Computed values

1. K2VCS in #187: BLYP (remark: without LO-TO splitting) highest-frequency Γ mode without LO–TO splitting 478 cm-1
2. CoMnVS4 in #74: MACE-MPA-0 (machine-learned potential) (remark: without LO-TO splitting) highest-frequency Γ mode without LO–TO splitting 293 cm-1
3. VNbSi4 in C2/m: SevenNet-0 (machine-learned potential) (remark: without LO-TO splitting) highest-frequency Γ mode without LO–TO splitting 323 cm-1
4. HfPtS4 in #10, (100)-plane biaxial strain: +1.5%: PBE+D3(BJ) (remark: without LO-TO splitting) highest-frequency Γ mode without LO–TO splitting 341 cm-1
5. GaAlN2O8 in C2: SevenNet-0 (machine-learned potential) (remark: without LO-TO splitting) highest-frequency Γ mode without LO–TO splitting 1030 cm-1
6. MgIn2Si2 in #99: PET-OMat-S (machine-learned potential) (remark: without LO-TO splitting) highest-frequency Γ mode without LO–TO splitting 359 cm-1
7. AgAl3 in #123, (001)-plane biaxial strain: -3%: PET-OMAD-S (machine-learned potential) (remark: without LO-TO splitting) highest-frequency Γ mode without LO–TO splitting 306 cm-1
8. YAl2N3 in #71, in the unit cell of YSc2N3: DFT-PBEsol (remark: without LO-TO splitting) highest-frequency Γ mode without LO–TO splitting 509 cm-1
9. NaAlMo2O8 in #3: DFT-PBE (remark: without LO-TO splitting) highest-frequency Γ mode without LO–TO splitting 869 cm-1
10. RhAl3 in R-3m: PET-OMat-S (machine-learned potential) (remark: without LO-TO splitting) highest-frequency Γ mode without LO–TO splitting 363 cm-1
11. Ga2AlBSb4 in R3m: PET-OMat-S (machine-learned potential) (remark: without LO-TO splitting) highest-frequency Γ mode without LO–TO splitting 521 cm-1
12. KH2PO3S in #8, (100) biaxial strain, ε_∥ = +3%, ε_⊥ = 0: DFT-PBEsol (remark: without LO-TO splitting) highest-frequency Γ mode without LO–TO splitting 2402 cm-1